compound  symmetry  theory  V0 (RPA) [Å³ per atom]
NaBaAlWO6  P6_3mc, No. 186  the RPA on the volume (on PBEsol's orbitals)  12.76